Calculated properties

formula & space group & case & method & remark & result \\
\hline
tetragonal FeHf$_4$ & I4/m, no. 87 & (100) slab, 11.5 Å film & r²SCAN+rVV10 & - & magnetic moment per atom 0.13 μ_B/atom \\
tetragonal Pt$_2$Ti$_2$Mg & P4/mbm, no. 127 & (100) slab, 11.3 Å film & DFT (r2SCAN) & - & nearest-neighbor distance averaged over all atoms 2.626 Å; separation of the film's two opposite outermost atomic planes 9.530 Å; shortest interatomic distance d$_{min}$ 2.571 Å \\
TiIn3 & I4/mmm & (100) surface, 8.3 Å film & DFT (PBEsol) & - & N(E) within ~0.2 eV of E$_F$ 1.036 states/eV per atom \\
Cs2InBr3Cl2 & Cm & - & DFT (PBEsol) & - & conduction-band effective mass 0.53 m0 \\
triclinic AlIn$_2$BSb$_4$ & P1, no. 1 & neutral vacancy on the indium sublattice (site 1 of 2), 32-atom cell, from the pure elements & r²SCAN+SOC & doubtful: it includes the strain energy of another functional's geometry & E$_{form}$ 1.50 eV \\
ZrRhAs & P-62m & (10-10) surface, 17.2 Å film & DFT (PBEsol) & doubtful: the cell's symmetry or starting geometry may have kept it from a lower structure & nearest-neighbor distance averaged over all atoms 2.568 Å; separation of the film's two opposite outermost atomic planes 15.81 Å; shortest interatomic distance d$_{min}$ 2.469 Å \\
monoclinic Zn$_2$Mg$_2$HgSeTe$_4$ & Cm, no. 8 & - & DFT (r2SCAN) & doubtful: it includes the strain energy of another functional's geometry & enthalpy of formation -0.71 eV/atom \\
Rb2ReI6 & Fm-3m & - & DFT (PBEsol) & not the ground state & volume per atom 39.3 Å3/atom \\
tetragonal CrMnYSi$_2$ & I$\bar{4}$m2, no. 119 & lutetium-on-yttrium substitution, 1 in 5 & MACE-MPA-0 (machine-learned potential) & - & substitution energy E$_{sub}$ 0.16 eV \\
IrSc$_2$Mg & - & (110) film, about 9 Å thick (on the ordered crystal's own axes) & DFT (PBEsol) & - & lattice parameter a 4.390 Å; b 8.279 Å; nearest-neighbor distance averaged over all atoms 2.746 Å; thickness t measured between outermost atomic centres 6.974 Å \\
hexagonal SnZnCa & P6$_3$mc, no. 186 & (10$\bar{1}$0) slab, 12.0 Å film & DFT (r2SCAN) & - & N(E) within ~0.2 eV of E$_F$ 0.434 states/eV per atom \\
triclinic Sn$_3$Pb$_2$CdTe$_5$Se & P1, no. 1 & - & DFT (PBEsol) & - & volume per atom 30.2 Å3/atom \\